{"formula": "fluorinated monoclinic HfO2(-111) with 18.3 × 10¹⁴ F atoms/cm²", "case": "one impact of a neutral 5 eV Cl atom, incident along the normal, aimed at a point 0.1 Å from the highest Hf atom, on a line that passes 0.54 Å from F 1.8 Å above the top and 0.10 Å from Hf at the top, slab at 0 K", "xc": "r2SCAN molecular dynamics", "remark": "not checked against measurements; the total energy wasn't well conserved; the error in the total energy is over a tenth of the energy lost; one trajectory, not a mean", "Cl kinetic energy after reflection [eV]": 0.36, "E_f/Ei of the scattered Cl [%]": 7.1}